Simulation summary

In on Bi's site in rhombohedral Bi2Te3 (R-3m) was studied in r2SCAN+rVV10, where its QTAIM charge of the In atom with the defect in the 0 charge state equals 0.86 e and its QTAIM charge of the In atom with the defect in the -1 charge state equals 0.68 e.